[PBEsol+U] bismuth iron oxide (BiFeO3) (R3m, no. 160): total (electronic + ionic) dielectric constant = 32.8 [expt.: BiFeO3 (R3c): static permittivity = 30]
[hybrid DFT (HSE06)] Sr2Ir3O8 (C2/m): optical dielectric constant = 6.18, real part of the refractive index = 2.49, double refraction = 1.027, normal-incidence reflectance below the band gap = 0.182, electronic part of the polarisability (αel) = 27.5 Å³ per formula unit
[r²SCAN+U] CaSc2VO6 (P1), at 300 K: median mean free path of heat-carrying phonons = 41 nm, median group velocity of heat-carrying phonons = 4.2 km s⁻¹, median relaxation time of heat-carrying phonons = 9.1 ps
[DFT (r2SCAN)] Zn3GaRhO6 (R3m), at 600 K: phonon frequency at which cumulative κ_lat reaches 50% of the total = 90 cm⁻¹, phonon frequency at which cumulative κ_lat reaches 90% of the total = 203 cm⁻¹
[HSE06+SOC] InNbO3 (R-3, no. 148), conduction-band electrons: Seebeck coefficient α for a doping density of 1e+18/cm³ at 900 K = -796 μV K⁻¹, Seebeck coefficient α for a doping density of 1e+19/cm³ at 900 K = -600 μV K⁻¹, Seebeck coefficient α for a doping density of 1e+20/cm³ at 900 K = -401 μV K⁻¹, Seebeck coefficient α for a doping density of 1e+21/cm³ at 900 K = -202 μV K⁻¹
[HSE06+SOC] BaSn2 (P-3m1, no. 164), conduction-band electrons: Seebeck coefficient α for a doping density of 1e+18/cm³ at 600 K = 28 μV K⁻¹, Seebeck coefficient α for a doping density of 1e+19/cm³ at 600 K = 13 μV K⁻¹, Seebeck coefficient α for a doping density of 1e+20/cm³ at 600 K = -111 μV K⁻¹, Seebeck coefficient α for a doping density of 1e+21/cm³ at 600 K = -75 μV K⁻¹
[HSE06+SOC] silver indium disulfide (AgInS2) (R-3m, no. 166): intrinsic thermopower at 600 K with a scattering rate proportional to the density of states = -716 μV K⁻¹, intrinsic thermopower at 900 K with a scattering rate proportional to the density of states = -490 μV K⁻¹
[DFT (r2SCAN)] Na5PuO6 (C2/m, no. 12): ω_max = 671 cm⁻¹, mean vibrational frequency = 294 cm⁻¹, equivalent Debye temperature for the first phonon frequency moment = 563 K, widest gap in the phonon density of states = 25 cm⁻¹, vibrational zero-point energy = 54.6 meV atom⁻¹, specific heat at constant volume at 298 K = 0.546 J/(g K)
[DFT (r2SCAN)] Ta2Co (I4/mcm): F_vib(50 K) = 29 meV atom⁻¹, F_vib(100 K) = 25 meV atom⁻¹, F_vib(200 K) = 5 meV atom⁻¹, F_vib(298 K) = -26 meV atom⁻¹, F_vib(600 K) = -164 meV atom⁻¹, F_vib(1000 K) = -406 meV atom⁻¹
[r²SCAN+rVV10 and HSE06] RuOCl2 (Immm, no. 71): strongest IR peak position = 683 cm⁻¹, integrated intensity of the strongest infrared absorption band = 18447 km/mol, total integrated IR intensity = 19169 km/mol, ωLO,max = 964 cm⁻¹
[DFT (r2SCAN)] YbPdIn (P-62m, no. 189): E_form = -0.83 eV per atom
[DFT (r2SCAN)] wurtz-stannite AgCd2GaS4 (remark: signs depend on the cell's orientation): piezoelectric constant e15 = 0.20 C/m², piezoelectric constant e24 = 0.19 C/m², piezoelectric constant e31 = 0.23 C/m², piezoelectric constant e32 = 0.26 C/m², piezoelectric constant e33 = -0.38 C/m²